First-principles data

At the r2SCAN+rVV10 level, Ge-doped tetragonal ZrO2 (P42/nmc) with 3.12% of the cation sites substituted (cell and ions relaxed to zero stress, single Zr31GeO64 SQS cell) (remark: this method missed its lab check) shows an energy relative to the polar Pca21 phase of -2.2 meV per formula unit.
At the LDA on r2SCAN+rVV10 geometries level, an unsupported (001) nanosheet comprising 8 cationic layers of orthorhombic Pca21-Hf0.5Zr0.5O2 (polar axis along c, alternating Hf/Zr layers, substitution of 2 F for one O, 2 per face per 26 Å² cell, face polarity labels taken from the as-cut slab) (remark: not checked against measurements) shows an energy of the crystal that it was cut from relative to the bulk monoclinic (P21/c) phase of 43.9 meV per cation.
At the optB88-vdW//rev-vdW-DF2 level, an adlayer of atomic Ti on Si/Ti-terminated C54-TiSi2(131) (axes a < b < c) (surface cell area 1.11 nm²) (remark: not checked against measurements; lies above a mixture of thinner and denser layers in rev-vdW-DF2; the program warned about an electronic state) shows a mean formation energy per adsorbate (10.9 per nm², against Ti(s)) of 0.13 eV and a mean formation energy per adsorbate (12.7 per nm², against Ti(s)) of 0.11 eV.
According to r2SCAN+rVV10 with HSE06 band edges, Pb on In's site in zinc-blende InAs (F-43m) (with the pure elements as reservoirs) (remark: not checked against measurements) has a formation energy with Fermi level in mid gap of 0.84 eV and a most stable charge with Fermi level in mid gap of 1 e.
At the PBEsol ΔSCF on r2SCAN+rVV10 geometries level, an N atom (in C2H6N; bonded to 2 C, and to Al of the surface) of the adsorbed product of the step SiMe2(NMe2)2 → SiMe2(NMe2)* + NMe2* on clean α-Al2O3(0001) (surface coverage 0.73 nm⁻²) (remark: not checked against measurements; the product may have lower forms) shows a core-level N 1s binding-energy shift (relative to N bonded to 2 C and Si in gaseous SiMe2(NMe2)2) of -1.93 eV.
According to LAK on r2SCAN geometries, a Zn atom (bonded to 5 O at 1.95 to 2.43 Å) in non-crystalline InGaZnO4 formed by cooling at 270 kelvin per picosecond (defect-free, melt-quenched sample 4) (remark: such values missed their lab check; a learned potential made the glass) has a quadrupole coupling C_Q of ⁶⁷Zn of -22.1 MHz.
At the ωB97M-V//ωB97X-D3(BJ) level, the gas-phase dissociative electron attachment e⁻ + OsO3 → OsO2 + O⁻ (remark: not checked against measurements) shows a thermochemical threshold energy at 0 K of 4.51 eV.
At the B2GP-PLYP-D3(BJ)//ωB97X-D3(BJ) level, the gas-phase ion-pair formation e⁻ + Rh(SiH3)(CO)2 → Rh(CO)2⁻ + SiH3⁺ + e⁻ (remark: not checked against measurements) shows a thermochemical threshold energy at 0 K of 8.53 eV.
According to ωB97X-D3(BJ), gaseous TaCl2(OH) (name: dichloro(hydroxo)tantalum) (remark: a ground state's spin is unsure) has a Ta-Cl distance (center to ligand) of 2.272 Å, a Ta-O distance of 1.838 Å, a Cl-Ta-Cl angle of 120 degrees and a Cl-Ta-O angle of 120 degrees.
According to r2SCAN+rVV10, the etch step (*Ge)2(*SiH)GeH + HF(g) → (*Ge)2(*SiH)GeF + H2(g) (HF replacing H) on Si0.5Ge0.5(100)-(2×1), with one H on each dimer atom (1.22 nm² cell) (remark: one random arrangement of the alloy) has a Ge-F distance at the transition state (a bond that the reaction forms) of 2.16 Å, a H-H distance at the transition state (a bond that the reaction forms) of 0.90 Å, a F-H distance at the transition state (a bond that the reaction breaks) of 1.34 Å, a Ge-H distance at the transition state (a bond that the reaction breaks) of 1.89 Å and a lower bound on the transition state's imaginary frequency of 959 cm-1.
At the HSE06 on r2SCAN geometries level, an O atom (bonded to 1 In, 2 Ga and 1 Zn; 2.56 Å from the defect) at an O vacancy holding two H (charge 0; as two H on metals; the missing O was bonded to 2 Ga and 1 Zn; nearest metals Ga at 1.9 Å, Zn at 1.9 Å, Ga at 2.2 Å, Ga at 2.8 Å and In at 3.6 Å) in amorphous 2:1:1 indium-gallium-zinc oxide (remark: such values missed their lab check; a learned potential made the glass; includes a lasting rearrangement of the glass; the sign means little, as η is near 1) shows a quadrupole coupling C_Q of ¹⁷O of 2.96 MHz.
According to DFT-r2SCAN, an O atom (bonded to 3 In and 1 Ga; 3.06 Å from the defect) at an O vacancy holding two H (charge +2; as one H on metal and a hydroxyl; the missing O was bonded to 1 In and 2 Ga; nearest metals Ga at 1.7 Å, Ga at 2.2 Å, In at 2.4 Å, In at 3.2 Å and Ga at 3.4 Å) in amorphous In-Ga oxide (In:Ga = 3:1) (remark: not checked against measurements; a learned potential made the glass; includes a lasting rearrangement of the glass; without the cell's charged background, about 0.2 eV higher per unit of positive charge; with the core hole its sign may differ) has an initial-state O 1s binding-energy shift (relative to its element's mean in the defect-free film) of 0.61 eV and an initial-state O 1s binding-energy shift (relative to the same atom without the defect) of 0.20 eV.